Computed values

rVV10 run on GeNb₃C₃Sn (space group P3m1) finished: cell parameter a = 3.389 Å, unit cell dimension c = 14.28 Å, crystal density = 5.916 g/cc, nearest-neighbor distance averaged over all atoms = 2.203 Å
HSE06@PBE run on HfSi₅N₈ (space group R3̄m), lattice parameters set to GeSi₅N₈ values finished: calculated band-gap energy = 3.2 eV
optB88-vdW run on ordered CdS₀.₅Se₀.₅ (space group P3m1), +0.5% (0001) biaxial strain (remark: doubtful: the differences between the cells may be largely numerical noise or rounding) finished: me* = 0.07 m0
EAM (force field) run on Ta4Co7Ag (space group C2/m) finished: polycrystalline shear modulus in the Voigt-Reuss-Hill approximation = 63.85 GPa, E_VRH = 171.7 GPa, Poisson's ratio (Hill) = 0.345, polycrystalline longitudinal sound velocity = 4.628 km s⁻¹, transverse sound velocity vt of the polycrystalline aggregate = 2.254 km s⁻¹, Debye temperature (elastic) = 315.1 K
PBE run on TiVO4 (space group Pmmm) finished: magnetization M = 0.2 μ_B/atom
AM05 run on Ca₃SrS (space group Pm3̄m) finished: E_f = -0.7 eV/atom
PBE run on In4PAs2Sb (space group Amm2), +0.8% uniaxial strain along [010] finished: cell parameter a = 4.412 Å, lattice parameter b = 8.925 Å, unit cell dimension c = 12.43 Å, crystal density = 5.169 g/cc, nearest-neighbor distance averaged over all atoms = 2.661 Å, minimum distance from In to its nearest neighbors = 2.622 Å
SCAN run on LuHg (space group Pm3̄m), lattice parameters set to LuAu values finished: calculated band-gap energy = 0.0 eV
PBEsol run on Hf₆NbC₄N₃ (space group R3m) finished: E_f = -1.4 eV/atom
r2SCAN run on Y₃Ti₃Al₂C₂ (space group P4mm), +1.5% (100) biaxial strain finished: near-Fermi-level density of states (DOS, window half-width ≈ 0.2 eV) = 0.683 states/eV per atom
GW (G₀W₀@PBE) run on NaLiSiH₆ (space group F4̄3m), +1% axial strain in the [111] direction finished: calculated band-gap energy = 3.8 eV
r2SCAN run on LiAg₃Pd₂H₄ (space group Amm2), -1% axial strain in the [100] direction finished: longest center-to-vertex distance in the Pd coordination polyhedron = 1.703 Å